First-principles data

transition-state theory on r²SCAN+rVV10 predicts that ethanol adsorbed on amorphous SiO₂ with 4.1 OH/nm² (surface cell area 1.45 nm², p = 10 Pa) (remark: not checked against measurements; one patch of a glass that a learned potential made; the slab has a lower form) has a log10 of the equilibrium fractional coverage by the intact molecule, ignoring reactions (250 °C) of -3.8.